Computed values

Calculations on orthorhombic MnAu$_2$ in Pnma with r²SCAN yield an E$_{form}$ of -0.25 eV/atom.
With r²SCAN+U, we obtain for triclinic Co$_2$SbOF$_5$ in P$\bar{1}$ an E$_{form}$ of -2.20 eV/atom.